Simulation summary

[DFT-PBEsol] Al₂Sr₃O₆ in I4/mmm, tetragonal, +2.4% (100) biaxial strain, out-of-plane dimension fixed: calculated energy gap = 1.89 eV [measured: unstrained Al2Sr3O6 (Pa-3): band gap = 6.3 eV]
[rVV10] C₂₆H₁₂Cl₄GaSe₁₄ in P2₁/m, monoclinic, in the C₂₆H₁₂Cl₄GaS₁₄ lattice: calculated energy gap = 0.00 eV
[DFT-HSE06] Sc₂Ca₂O₅ in Pbam, orthorhombic, under 6 GPa: calculated energy gap = 5.03 eV
[r2SCAN+SOC] YAgO2 in P63/mmc: calculated energy gap = 2.99 eV
[DFT-PBEsol] V₂Zr₂C₃ in C2/m, monoclinic: calculated energy gap = 0.00 eV
[DFT-HSE06] Pb₇Nb₁₀ in P3̄1m, trigonal, -0.8% (0001) biaxial strain: calculated energy gap = 0.00 eV
[DFT-HSE06] KNiO6I in P312, +2.4% uniaxial strain along [0001]: calculated energy gap = 3.26 eV
[DFT-HSE06] ordered Ta₀.₅Nb₁.₅PtSi₂ in Cm, monoclinic: calculated energy gap = 0.00 eV
[HSE06+D3] C₆H₆N₂O₄S in Cc, monoclinic, under 4.5 GPa: calculated energy gap = 3.51 eV
[DFT-r2SCAN] WTa2S2Te4 in P3m1: calculated energy gap = 0.00 eV
[evGW@r2SCAN] ordered LaSc₁.₅Ga₀.₅N₃ in Pm, monoclinic: calculated energy gap = 0.82 eV
[PBEsol+DMFT] In₂Ni₃ in P3̄m1, trigonal: calculated energy gap = 0.00 eV
[WC] ordered Hf₁.₅Zr₀.₅C in Pm, monoclinic, uniaxial strain ε = +1% along [010]: calculated energy gap = 0.00 eV
[HISS+SOC] Au₄Si in I4/m, tetragonal: calculated energy gap = 0.00 eV
[PBE0] Zr₃SnPb₂O₉ in P4/mmm, tetragonal, in the Pb₂SnTi₃O₉ lattice: calculated energy gap = 3.66 eV
[rev-vdW-DF2] PdSBr in C2/m: calculated energy gap = 0.55 eV